{"formula": "PbAs2O6", "sg": "No. 162", "case": "Pb vacancy", "xc": "r2SCAN with HSE06 band edges", "zero phonon line (electron capture at charge -1) [eV]": 3.53, "relaxation energy (electron capture at charge -1) [eV]": 1.29, "mean phonon energy (electron capture at charge -1) [meV]": 63, "lower bound on the Huang Rhys factor (electron capture at charge -1)": 20.5, "classical barrier to nonradiative capture (electron capture at charge -1) [eV]": 0.97, "emission peak if radiative (electron capture at charge -1) [eV]": 2.24}
{"formula": "zinc-blende gallium antimonide", "sg": "No. 216", "case": "antisite Sb on the Ga sublattice", "xc": "HSE06", "zero phonon line (electron capture at charge +2) [eV]": 0.50, "relaxation energy (electron capture at charge +2) [eV]": 0.15, "mean phonon energy (electron capture at charge +2) [meV]": 18, "emission peak if radiative (electron capture at charge +2) [eV]": 0.35, "emission width at 300 K (electron capture at charge +2) [eV]": 0.21}
{"formula": "manganese tetraphosphide", "sg": "No. 9", "case": "substitutional O impurity at the P site, site 4a at 0.2 0.25 0.44", "xc": "r2SCAN with HSE06 band edges", "zero phonon line (electron capture at charge +1) [eV]": 0.89, "relaxation energy (electron capture at charge +1) [eV]": 0.20, "mean phonon energy (electron capture at charge +1) [meV]": 43, "emission peak if radiative (electron capture at charge +1) [eV]": 0.70, "emission width at 300 K (electron capture at charge +1) [eV]": 0.26}
{"formula": "α-hafnium tungstate", "case": "antisite W on the Hf sublattice", "xc": "r2SCAN with HSE06 band edges", "zero phonon line (hole capture at charge +1) [eV]": 3.02, "relaxation energy (hole capture at charge +1) [eV]": 0.67, "mean phonon energy (hole capture at charge +1) [meV]": 107, "classical barrier to nonradiative capture (hole capture at charge +1) [eV]": 2.06, "emission peak if radiative (hole capture at charge +1) [eV]": 2.35, "emission width at 300 K (hole capture at charge +1) [eV]": 0.64}
{"formula": "Al17O21N3", "sg": "No. 1", "case": "substitutional C impurity at the O site, site 1a at 0.15 0.9 0.17", "xc": "r2SCAN with HSE06 band edges", "remark": "further charges may be stable", "zero phonon line (hole capture at charge -2) [eV]": 3.65, "relaxation energy (hole capture at charge -2) [eV]": 1.25, "mean phonon energy (hole capture at charge -2) [meV]": 79, "lower bound on the Huang Rhys factor (hole capture at charge -2)": 15.7, "classical barrier to nonradiative capture (hole capture at charge -2) [eV]": 1.15, "emission peak if radiative (hole capture at charge -2) [eV]": 2.40}
{"formula": "K2Zn(H2P2O7)2·2H2O", "sg": "P-1", "case": "H vacancy, site 2i at 0.45 0.23 0.43", "xc": "r2SCAN with HSE06 band edges", "zero phonon line (electron capture at charge 0) [eV]": 5.26, "relaxation energy (electron capture at charge 0) [eV]": 1.34, "mean phonon energy (electron capture at charge 0) [meV]": 112, "classical barrier to nonradiative capture (electron capture at charge 0) [eV]": 2.86, "emission peak if radiative (electron capture at charge 0) [eV]": 3.92, "emission width at 300 K (electron capture at charge 0) [eV]": 0.93}
{"formula": "delafossite CuScO2", "sg": "R-3m", "case": "Cu on Sc's site", "xc": "r2SCAN with HSE06 band edges", "zero phonon line (hole capture at charge -2) [eV]": 2.08}
{"formula": "Zn3Se2S", "sg": "Cc", "case": "interstitial Se", "xc": "r2SCAN with HSE06 band edges", "zero phonon line (electron capture at charge +1) [eV]": 2.14, "relaxation energy (electron capture at charge +1) [eV]": 0.28, "mean phonon energy (electron capture at charge +1) [meV]": 34, "emission peak if radiative (electron capture at charge +1) [eV]": 1.85}
{"formula": "Ba3Sr3Sb2N2", "sg": "No. 194", "case": "substitutional Mn impurity at the Sr site", "xc": "r2SCAN+rVV10 with HSE06 band edges", "remark": "further charges may be stable", "zero phonon line (electron capture at charge +1) [eV]": 1.13, "relaxation energy (electron capture at charge +1) [eV]": 0.60, "mean phonon energy (electron capture at charge +1) [meV]": 34, "classical barrier to nonradiative capture (electron capture at charge +1) [eV]": 0.12, "emission peak if radiative (electron capture at charge +1) [eV]": 0.54, "emission width at 300 K (electron capture at charge +1) [eV]": 0.44}
{"formula": "Ba4O3", "sg": "No. 215", "case": "substitutional F impurity at the O site", "xc": "r2SCAN+rVV10 with HSE06 band edges", "zero phonon line (hole capture at charge 0) [eV]": 0.29, "relaxation energy (hole capture at charge 0) [eV]": 0.06, "emission peak if radiative (hole capture at charge 0) [eV]": 0.23, "emission width at 300 K (hole capture at charge 0) [eV]": 0.13}
{"formula": "vanadyl phosphate", "sg": "No. 85", "case": "interstitial vanadium", "xc": "r2SCAN+rVV10 with HSE06 band edges", "remark": "further charges may be stable", "zero phonon line (hole capture at charge +2) [eV]": 1.60, "relaxation energy (hole capture at charge +2) [eV]": 0.75, "mean phonon energy (hole capture at charge +2) [meV]": 62, "classical barrier to nonradiative capture (hole capture at charge +2) [eV]": 0.24, "emission peak if radiative (hole capture at charge +2) [eV]": 0.85, "emission width at 300 K (hole capture at charge +2) [eV]": 0.56}
{"formula": "zinc-blende indium phosphide", "sg": "No. 216", "case": "interstitial Cr atom", "xc": "DD-RSH-CAM", "remark": "further charges may be stable", "zero phonon line (electron capture at charge +2) [eV]": 1.11, "relaxation energy (electron capture at charge +2) [eV]": 0.20, "mean phonon energy (electron capture at charge +2) [meV]": 32, "emission peak if radiative (electron capture at charge +2) [eV]": 0.91, "emission width at 300 K (electron capture at charge +2) [eV]": 0.26}
{"formula": "BaNb2O6", "sg": "Pbam", "case": "interstitial Nb", "xc": "r2SCAN with HSE06 band edges", "remark": "further charges may be stable", "zero phonon line (hole capture at charge +3) [eV]": 2.99, "relaxation energy (hole capture at charge +3) [eV]": 0.83, "mean phonon energy (hole capture at charge +3) [meV]": 68, "lower bound on the Huang Rhys factor (hole capture at charge +3)": 12.2, "classical barrier to nonradiative capture (hole capture at charge +3) [eV]": 1.39, "emission peak if radiative (hole capture at charge +3) [eV]": 2.16}
{"formula": "BaGa2Si2O8", "sg": "No. 15", "case": "interstitial H atom", "xc": "r2SCAN with HSE06 band edges", "zero phonon line (hole capture at charge 0) [eV]": 4.36, "relaxation energy (hole capture at charge 0) [eV]": 2.24, "mean phonon energy (hole capture at charge 0) [meV]": 62, "classical barrier to nonradiative capture (hole capture at charge 0) [eV]": 0.51, "emission peak if radiative (hole capture at charge 0) [eV]": 2.13, "emission width at 300 K (hole capture at charge 0) [eV]": 0.96}
{"formula": "barium nitride hydride", "sg": "No. 166", "case": "interstitial Ba", "xc": "r2SCAN with HSE06 band edges", "zero phonon line (hole capture at charge +1) [eV]": 1.45, "relaxation energy (hole capture at charge +1) [eV]": 0.38, "mean phonon energy (hole capture at charge +1) [meV]": 55, "emission peak if radiative (hole capture at charge +1) [eV]": 1.08, "emission width at 300 K (hole capture at charge +1) [eV]": 0.38}
{"formula": "Zn3BeS4", "sg": "I-42m", "case": "interstitial Zn", "xc": "r2SCAN with HSE06 band edges", "remark": "further charges may be stable", "zero phonon line (hole capture at charge 0) [eV]": 2.66, "relaxation energy (hole capture at charge 0) [eV]": 0.63, "mean phonon energy (hole capture at charge 0) [meV]": 38, "emission peak if radiative (hole capture at charge 0) [eV]": 2.03, "emission width at 300 K (hole capture at charge 0) [eV]": 0.46}
{"formula": "2H-WS2", "sg": "P63/mmc", "case": "As on W's site", "xc": "DD-RSH-CAM", "remark": "further charges may be stable", "zero phonon line (electron capture at charge 0) [eV]": 1.25, "relaxation energy (electron capture at charge 0) [eV]": 0.03, "emission peak if radiative (electron capture at charge 0) [eV]": 1.22, "emission width at 300 K (electron capture at charge 0) [eV]": 0.10}
{"formula": "Mg2BrCl3", "sg": "R-3m", "case": "interstitial Br", "xc": "r2SCAN+rVV10 with HSE06 band edges", "zero phonon line (electron capture at charge 0) [eV]": 3.89, "relaxation energy (electron capture at charge 0) [eV]": 1.47, "mean phonon energy (electron capture at charge 0) [meV]": 36, "classical barrier to nonradiative capture (electron capture at charge 0) [eV]": 1.00, "emission peak if radiative (electron capture at charge 0) [eV]": 2.42, "emission width at 300 K (electron capture at charge 0) [eV]": 0.70}
{"formula": "Ge4SeS3", "sg": "No. 2", "case": "substitutional Fe impurity at the Ge site, site 2i at 0.38 0.25 0.88", "xc": "r2SCAN+rVV10 with HSE06 band edges", "remark": "further charges may be stable", "zero phonon line (hole capture at charge -1) [eV]": 1.12, "relaxation energy (hole capture at charge -1) [eV]": 0.24, "mean phonon energy (hole capture at charge -1) [meV]": 21, "emission peak if radiative (hole capture at charge -1) [eV]": 0.88, "emission width at 300 K (hole capture at charge -1) [eV]": 0.27}
{"formula": "Bi2O2(SO4)", "sg": "No. 15", "case": "interstitial Bi", "xc": "r2SCAN with HSE06 band edges", "zero phonon line (electron capture at charge +2) [eV]": 2.32, "relaxation energy (electron capture at charge +2) [eV]": 0.77, "mean phonon energy (electron capture at charge +2) [meV]": 52, "emission peak if radiative (electron capture at charge +2) [eV]": 1.55, "emission width at 300 K (electron capture at charge +2) [eV]": 0.54}
{"formula": "zinc-blende AlP", "sg": "F-43m", "case": "Ti on Al's site", "xc": "DD-RSH-CAM", "zero phonon line (electron capture at charge +1) [eV]": 1.58, "relaxation energy (electron capture at charge +1) [eV]": 0.25, "mean phonon energy (electron capture at charge +1) [meV]": 49, "emission peak if radiative (electron capture at charge +1) [eV]": 1.33, "emission width at 300 K (electron capture at charge +1) [eV]": 0.30}
{"formula": "Y6WO12", "sg": "No. 148", "case": "interstitial W", "xc": "r2SCAN with HSE06 band edges", "remark": "further charges may be stable", "zero phonon line (electron capture at charge +6) [eV]": 2.53, "relaxation energy (electron capture at charge +6) [eV]": 1.10, "mean phonon energy (electron capture at charge +6) [meV]": 64, "lower bound on the Huang Rhys factor (electron capture at charge +6)": 17.3, "classical barrier to nonradiative capture (electron capture at charge +6) [eV]": 0.46, "emission peak if radiative (electron capture at charge +6) [eV]": 1.42}
{"formula": "Zn2WO4", "sg": "No. 15", "case": "substitutional Re impurity at the W site", "xc": "r2SCAN with HSE06 band edges", "zero phonon line (electron capture at charge 0) [eV]": 0.97, "classical barrier to nonradiative capture (electron capture at charge 0) [eV]": 0.06}
{"formula": "Ba4B2ON4", "sg": "No. 64", "case": "antisite N on the B sublattice", "xc": "r2SCAN with HSE06 band edges", "remark": "further charges may be stable", "zero phonon line (electron capture at charge +2) [eV]": 2.20}